Calculated properties

Crystal & Case & Functional & Remark & Result \\
\hline
the reactant complex of the gas-phase protolysis TaCl4F + HF → TaCl3F2 + HCl & singlet & ωB97M-V//ωB97X-D3(BJ) & not checked against measurements & enthalpy at 298 K relative to the separated reactants -30.7 kJ/mol \\
amorphous multicomponent oxide with In, Ga and Zn cations in a mole ratio of 1:1:4 & O atom (bonded to 4 Zn; 3.44 Å from the defect) at an O vacancy (charge +2; the missing O was bonded to 1 Ga and 3 Zn; nearest metals Ga at 1.8 Å, Zn at 2.0 Å, Zn at 2.3 Å, Zn at 2.5 Å and Ga at 2.9 Å) & LAK on r2SCAN geometries & such values missed their lab check; a learned potential made the glass & quadrupole coupling C_Q of ¹⁷O -2.16 MHz \\
Al(CH3)2Cl + CH3CH(CH3)OH → Al(CH3CH(CH3)O)(CH3)Cl + CH4 (protonolysis, gas phase) & - & ωB97M-V//ωB97X-D3(BJ) & - & reaction enthalpy at 298 K -140.1 kJ/mol; Gibbs energy of reaction at 100 °C and 1 bar -121.3 kJ/mol; Gibbs energy of reaction at 200 °C and 1 bar -115.6 kJ/mol; Gibbs energy of reaction at 300 °C and 1 bar -109.7 kJ/mol; Gibbs energy of reaction at 400 °C and 1 bar -103.6 kJ/mol \\
FE Hf0.5Zr0.5O2(111) (Pca2_1) between (111)-oriented platinum plates with no voltage across them & 6 cation planes thick, ordered alloy, fcc Pt strained to fit the film, abrupt single-domain model, polarization counted from cubic fluorite, polarized from bottom to top, with one O vacancy just under cation plane 3 from the bottom (by its place in the cubic fluorite), on a site that is fourfold in the bulk, one per 45 Å², neutral cell & PBEsol with a finer k-mesh on r2SCAN+rVV10 geometries & not checked against measurements; an electrode reconstructed; includes a local reversal of the film's polarization; includes a change in the film far from the defect; includes a slide or shear of the stack; includes the electrode's rearranging & vacancy formation energy (relative to O2 at 0 K, uncorrected) 3.63 eV \\